First-principles data

At the r2SCAN+rVV10 level, the band of the twist of CH2 bonded to two C (the higher in wavenumber of 2 such; one mode per cell) at the reacting site after the step O-H* + SiMe3(NC4H8) → O-SiMe2(NC4H8)* + CH4 on SiO2(101) (α-cristobalite, 4.9 single silanols/nm²) (slab model with a cell area of 1.6 nm²) (remark: the product may have lower forms) shows a weight of the assigned motion in the band of 54 %.